DFT results

r2SCAN run on tetragonal CuLaGe₂Si in I4mm, No. 107 finished: electron-phonon resistivity at 300 K = 19.3 μΩ cm
PBEsol run on tetragonal SnIn₂CuSr in I4mm, No. 107 finished: electron-phonon resistivity at 300 K = 13.7 μΩ cm
PBEsol run on AgCuAl in Ama2 finished: electron-phonon resistivity at 300 K = 6.0 μΩ cm
r2SCAN run on tetragonal AlMo₂ in I4/mcm, No. 140 finished: electron-phonon resistivity at 300 K = 60.6 μΩ cm
r2SCAN run on tetragonal AuMoV₂ in P4/nmm, No. 129 finished: electron-phonon resistivity at 300 K = 27.4 μΩ cm
PBEsol run on orthorhombic WTi in Imma, No. 74, on the lattice of TiV finished: electron-phonon resistivity at 300 K = 16.5 μΩ cm
r2SCAN run on tetragonal Ga₄CuIr in I422, No. 97 finished: electron-phonon resistivity at 300 K = 38.2 μΩ cm
PBEsol run on Ti2PtPd in Cmmm finished: electron-phonon resistivity at 300 K = 17.6 μΩ cm
r2SCAN run on trigonal Al₁₀TiW in P312, No. 149 finished: electron-phonon resistivity at 300 K = 56.0 μΩ cm
r2SCAN run on ScP in P63/mmc finished: electron-phonon resistivity at 300 K = 25.8 μΩ cm
r2SCAN run on trigonal TaZrC₂ in P3̄m1, No. 164 finished: electron-phonon resistivity at 300 K = 37.0 μΩ cm
PBEsol run on orthorhombic Al₇Ir in Cmmm, No. 65 finished: electron-phonon resistivity at 300 K = 15.6 μΩ cm
PBEsol run on hexagonal ordered Zn₀.₇₅Mg₀.₂₅ in P6₃/mmc, No. 194, on the lattice of Zn3Al finished: electron-phonon resistivity at 300 K = 8.2 μΩ cm
r2SCAN run on tetragonal Cu₂TiCaGe in I4̄m2, No. 119 finished: electron-phonon resistivity at 300 K = 74.2 μΩ cm
r2SCAN run on tetragonal ordered Mg₁.₅Cd₀.₅Cu in P4/mmm, No. 123 finished: electron-phonon resistivity at 300 K = 4.8 μΩ cm
r2SCAN run on tetragonal NiZr₂Y in P4mm, No. 99 finished: electron-phonon resistivity at 300 K = 46.0 μΩ cm